Compound, Space group, Theory, Mean Ru-site bond distance (CN = 3) [Å]
HfN₂RuTi₂, "Pm, no. 6", r2SCAN meta-GGA, 2.177